formula, case, functional, remark, result
α-cristobalite SiO2(101) (4.9 single silanols per nm²) with adsorbed CF3CH2OH, associative (non-dissociative) adsorption at 0.61 nm⁻², ωB97M-V//r2SCAN+rVV10, the same calculation in r2SCAN+rVV10 missed its lab check, adsorption energy (negative if bound) -0.69 eV
reaction Mo(Cp)* + H* → Mo* + CpH* on Mo(110), -, rev-vdW-DF2, "this method missed its lab check; the saddle is only one stage's, and another may be higher; the barrier may be far too high, as the path may not begin at the reactant's lowest pose; DFT didn't follow the whole path", activation barrier from the separately adsorbed reactants 0.87 eV
"XeF2 adsorbed on bare TiSi2(001), Strukturbericht type C54", "coverage 0.64 per nm², reacted: split into Xe (on Ti) and 2 × F (on Ti), 2 Xe-F bonds opened", optB88-vdW, "the thin slab distorts; the surface is metastable, as it has a lower form", shortest bond from adsorbate F to surface Ti 1.81 Å
gas-phase dissociative ionization e⁻ + Al(OEt)2 → Al(OEt) + OEt⁺ (rearranged) + 2 e⁻, -, B2GP-PLYP-D3(BJ)//ωB97X-D3(BJ), not checked against measurements, thermochemical threshold energy at 0 K 9.04 eV